Computed values

- Ti6In2O in P-3m1, P-3m1 before relaxation: MS0 density of electronic states g(E) within roughly 0.2 eV on either side of the Fermi level 0.954 states/eV per atom
- SrRu2Pb2 in I4/mmm: TM density of electronic states g(E) within roughly 0.2 eV on either side of the Fermi level 0.767 states/eV per atom
- Hf2Ti2Mn3Ir in Pmmm: r2SCAN (remark: doubtful) density of electronic states g(E) within roughly 0.2 eV on either side of the Fermi level 0.633 states/eV per atom, DOS spin polarization near E_F -70.77 %, maximum local spin moment 1.101 Bohr magnetons
- Nb6WSi in Pm-3: HSEsol density of electronic states g(E) within roughly 0.2 eV on either side of the Fermi level 0.471 states/eV per atom
- K2BaIrO5 in Immm, at 4 GPa: PBEsol density of electronic states g(E) within roughly 0.2 eV on either side of the Fermi level 0.633 states/eV per atom
- In3AsSb2 in Cm: PBEsol density of electronic states g(E) within roughly 0.2 eV on either side of the Fermi level 0.405 states/eV per atom
- Ti3SbO2 in P-3m1: HSE06 density of electronic states g(E) within roughly 0.2 eV on either side of the Fermi level 0.546 states/eV per atom
- Ca2CrO4 in I4/mmm, applied [110]–[001] shear of +4.5%: PBEsol density of electronic states g(E) within roughly 0.2 eV on either side of the Fermi level 0.324 states/eV per atom, DOS spin polarization near E_F 85.36 %, maximum local spin moment 1.616 Bohr magnetons, strain energy 6.260 meV atom⁻¹, shear stress τ 3.899 GPa
- Nb7Pt in I4/mmm: r2SCAN density of electronic states g(E) within roughly 0.2 eV on either side of the Fermi level 0.738 states/eV per atom
- InBi in P4/nmm, biaxially strained by -1.2% in the (100) plane: PBEsol (remark: doubtful) density of electronic states g(E) within roughly 0.2 eV on either side of the Fermi level 0.302 states/eV per atom, Fermi velocity averaged over the Fermi surface 6.527 10⁵ m/s, strain energy 1.434 meV atom⁻¹
- Fe2AsBr in R3m: SCAN (remark: not the ground state) density of electronic states g(E) within roughly 0.2 eV on either side of the Fermi level 0.725 states/eV per atom, Fermi velocity averaged over the Fermi surface 1.834 10⁵ m/s, DOS spin polarization near E_F -70.42 %, maximum local spin moment 3.119 Bohr magnetons
- TiSiC2 in R3m: rev-vdW-DF2 density of electronic states g(E) within roughly 0.2 eV on either side of the Fermi level 0.412 states/eV per atom
- CeCo3B2 in P6/mmm, biaxially strained by +2% in the (0001) plane: r2SCAN density of electronic states g(E) within roughly 0.2 eV on either side of the Fermi level 0.588 states/eV per atom, strain energy 7.902 meV atom⁻¹, avg. in-plane stress (+ = tension) 5.821 GPa
- FeSi2 in Fm-3m: r²SCAN+rVV10 density of electronic states g(E) within roughly 0.2 eV on either side of the Fermi level 0.838 states/eV per atom, Fermi velocity averaged over the Fermi surface 4.298 10⁵ m/s, relative energy vs. the Cmce polymorph 220.5 meV atom⁻¹
- MnAl in P4/mmm, uniaxial strain ∥ [001]: -2.25%, transverse dimensions constant: PBEsol density of electronic states g(E) within roughly 0.2 eV on either side of the Fermi level 0.540 states/eV per atom, Fermi velocity averaged over the Fermi surface 4.632 10⁵ m/s, DOS spin polarization near E_F -40.77 %, maximum local spin moment 2.204 Bohr magnetons, strain energy 3.291 meV atom⁻¹, uniaxial stress (tension positive) -3.624 GPa [experimental value: unstrained MnAl (τ, P4/mmm): ordered moment 1.94 μB (for Mn)]
- NiW8 in I4/mmm: PBEsol density of electronic states g(E) within roughly 0.2 eV on either side of the Fermi level 0.794 states/eV per atom
- PtAg3Cu4 in Pmm2, ε_biax = +1.5% in the (010) plane, all other strains zero: PBEsol density of electronic states g(E) within roughly 0.2 eV on either side of the Fermi level 0.252 states/eV per atom, strain energy 5.768 meV atom⁻¹, avg. in-plane stress (+ = tension) 4.516 GPa
- Fe8Co in I4/mmm: r2SCAN density of electronic states g(E) within roughly 0.2 eV on either side of the Fermi level 0.627 states/eV per atom, DOS spin polarization near E_F -64.54 %, maximum local spin moment 2.767 Bohr magnetons
- Sc2ZrTaN4 in P2/m, under uniaxial strain of +0.75% in the [001] direction: TASK density of electronic states g(E) within roughly 0.2 eV on either side of the Fermi level 0.258 states/eV per atom
- Ag5Ni3 in Amm2: r2SCAN density of electronic states g(E) within roughly 0.2 eV on either side of the Fermi level 0.593 states/eV per atom, DOS spin polarization near E_F -44.54 %, maximum local spin moment 0.614 Bohr magnetons
- gamma-MoC, under uniaxial strain of +2% in the [1-100] direction: SCAN density of electronic states g(E) within roughly 0.2 eV on either side of the Fermi level 0.200 states/eV per atom, Fermi velocity averaged over the Fermi surface 5.754 10⁵ m/s, strain energy 7.669 meV atom⁻¹, uniaxial stress (tension positive) 10.99 GPa
- BaAuP in P-6m2, under uniaxial strain of +0.5% in the [0001] direction: HLE17 density of electronic states g(E) within roughly 0.2 eV on either side of the Fermi level 0.029 states/eV per atom
- Fe4Mn3Ni in Pmmm: PBEsol density of electronic states g(E) within roughly 0.2 eV on either side of the Fermi level 1.479 states/eV per atom, DOS spin polarization near E_F 6.39 %, maximum local spin moment 2.108 Bohr magnetons, magnetocrystalline anisotropy per atom (positive favours an easy axis over an easy plane) -0.014 meV atom⁻¹, K_u -0.204 MJ/m³, atomic orbital magnetic moment (most magnetic element) 0.040 Bohr magnetons
- Hf2NbS5Te in Cm, -1% uniaxial strain along [100]: v2-sregTM density of electronic states g(E) within roughly 0.2 eV on either side of the Fermi level 0.383 states/eV per atom